First-principles data

Compound & Symmetry & Case & Method & Bader charge of the Co atom in charge state +4 [e] & Bader charge of the Co atom in charge state +1 [e] & Bader charge of the Co atom in charge state 0 [e] & Bader charge of the Co atom in charge state -1 [e] & Bader charge of the Co atom in charge state -3 [e] \\
\hline
ferroelectric lithium tantalate & R3c, #161 & Co substitutional on Ta (Co_Ta) & r2SCAN & 1.75 & 1.84 & 1.80 & 1.73 & 1.43 \\